| Compound | Space group | System | Theory | Remark | Result |
|---|---|---|---|---|---|
| PdSe2Cl6 | P-1 | at 4 GPa | r2SCAN+D3(BJ) | - | minimum optical phonon frequency ω_min at the Γ point (imaginary modes negative) 47.38 cm⁻¹ |
| RbSr2O6At | R-3 | - | r2SCAN | - | minimum optical phonon frequency ω_min at the Γ point (imaginary modes negative) 84.41 cm⁻¹; mean clamped-ion dielectric constant 3.257; zero-frequency electronic refractive index (directional average) 1.805; signed birefringence (n_ε − n_ω) 0.043 |
| Ag2Cu2TiTe4 | I-42m | -1.5% biaxial strain in the (001) plane | HSE06 | - | minimum optical phonon frequency ω_min at the Γ point (imaginary modes negative) 42.90 cm⁻¹ |
| Sr4GeS5 | I4 | at 4 GPa | HSE06 | - | minimum optical phonon frequency ω_min at the Γ point (imaginary modes negative) 46.63 cm⁻¹ |
| CsRb2ReO4 | I-4 | +2.4% biaxial strain in the (001) plane | r2SCAN | - | minimum optical phonon frequency ω_min at the Γ point (imaginary modes negative) 58.88 cm⁻¹; mean clamped-ion dielectric constant 3.033; zero-frequency electronic refractive index (directional average) 1.742; signed birefringence (n_ε − n_ω) -0.055 |
| Lu2Rh2Sb | Immm | - | PET-OMat-S (machine-learned potential) | - | minimum optical phonon frequency ω_min at the Γ point (imaginary modes negative) 73.13 cm⁻¹ |
| Li2SrTiO4 | I-42m | - | rigid-ion Morse (force field) | - | minimum optical phonon frequency ω_min at the Γ point (imaginary modes negative) 163.5 cm⁻¹ |
| Be2Cd3STe4 | Imm2 | - | PBEsol | - | minimum optical phonon frequency ω_min at the Γ point (imaginary modes negative) 29.58 cm⁻¹ |
| Pd7Ni | Fm-3m | - | r2SCAN | - | minimum optical phonon frequency ω_min at the Γ point (imaginary modes negative) 85.81 cm⁻¹ |
| In2CoNiSb2 | R3m | +1% biaxial strain in the (10-10) plane, other dimensions held | PET-OMat-S (machine-learned potential) | - | minimum optical phonon frequency ω_min at the Γ point (imaginary modes negative) 72.51 cm⁻¹ |
| AuCu4Sb | F-43m | - | r2SCAN | doubtful | minimum optical phonon frequency ω_min at the Γ point (imaginary modes negative) 21.83 cm⁻¹ |
| Y2C3N6 | C2/m | -3% biaxial strain in the (001) plane | r2SCAN | - | minimum optical phonon frequency ω_min at the Γ point (imaginary modes negative) 117.5 cm⁻¹ |